DFT results

According to r2SCAN+rVV10//rev-vdW-DF2, the reaction Al(CH3CH(CH2)CH3)3Cl* + ZrCp2Cl* → Zr(CH3CH(CH2)CH3)Cp2Cl* + Al(CH3CH(CH2)CH3)2Cl* on Al-terminated D023-ZrAl3(110) (remark: this method puts whole depositions too far uphill) has a reaction energy with each species adsorbed separately of 0.06 eV.
According to rev-vdW-DF2, the elementary step SiH$_2$Cl$_2$* → SiHCl$_2$* + H* on the Si-terminated (110) surface of Mo$_3$Si at a preadsorbed Si coverage of 8.9 nm⁻² (1.35 nm² cell) (remark: not checked against measurements) has a reaction energy with each species adsorbed separately of -0.84 eV.
According to rev-vdW-DF2//r2SCAN+rVV10, the reaction O-AlMe(OiPr)* + OH → O-Al(OiPr)(CH2)* + H2O (hydrogen abstraction by a radical; following O-H* + AlMe2(OiPr) → O-AlMe(OiPr)* + CH4; the grafted Al is bonded to one O and one OH of the surface) on α-cristobalite SiO$_2$(101) surface with 4.9 single silanol groups/nm² (1.63 nm² cell) (remark: not checked against measurements) has a ΔE$_{rxn}$ (separated reactants → separated products) of -0.84 eV, a reaction energy ΔE from non-interacting reactants to adsorbed products, desorption not included of -1.74 eV and a ΔE$_{des}$ (gaseous product) of 0.90 eV.
At the r2SCAN+rVV10 level, the reaction Zn-O + HCl → Zn-Cl + H-O of one molecule with one Zn-O bond in Zn$_2$SiO$_4$ glass (lowest found in a search over such bonds) (remark: this method missed its lab check on reaction energies; a learned potential made the glass; the search is unsure in glasses with a metal; the attacked bond doesn't fully break) shows a reaction energy relative to the gas-phase molecule and the pristine glass (negative = exothermic) of -2.20 eV.
According to optB88-vdW//rev-vdW-DF2, the surface reaction SiH$_3$OCH(CH$_3$)$_2$_ads → SiH$_2$OCH(CH$_3$)$_2$_ads + H_ads on Ti$_5$Si$_3$(0001), Si/Ti termination (remark: not checked against measurements; the program warned about an electronic state) has a reaction energy with each species adsorbed separately of -0.99 eV.
According to RPBE//r2SCAN+rVV10, the reaction I* + H* → HI(g) (recombinative desorption) at neighbouring atoms of two dimers in one row (Ge-I and Sn-H) on otherwise clean Ge(001)-2×1 (2.56 nm² cell) (remark: not checked against measurements) has a reaction energy ΔE$_r$ to the isolated products of 0.95 eV.
At the rev-vdW-DF2//r2SCAN+rVV10 level, the ligand transfer F* + SnCl4 → Cl* + SnFCl3, which hands Cl to a top In atom (originally bonded to 3 O and 3 F) on fluorinated bixbyite In2O3(111), with 3.4 F per nm² (1.78 nm² cell) (remark: not checked against measurements) shows a ΔE$_{rxn}$ (separated reactants → separated products) of -0.03 eV, a final-state energy before desorption, relative to the separated reactants of -1.05 eV and an E$_{des}$(product) of 1.02 eV.
At the optB88-vdW//rev-vdW-DF2 level, the reaction Al(CH2CHCH2)(C2H5)2* → Al(CH2CHCH2)(C2H5)* + C2H5* on Al-terminated NiAl(100) (remark: this method puts whole depositions too far uphill) shows a reaction energy with each species adsorbed separately of -0.66 eV.